Simulation summary

According to BEEF-vdW, SrCaLa4C2Sn2 (space group I4/mmm, tetragonal) (remark: doubtful: it includes the strain energy of another functional's geometry) has a mixing enthalpy with respect to P4/mmm CaLa2CSn and P4/mmm SrLa2CSn of 2.418 meV per atom.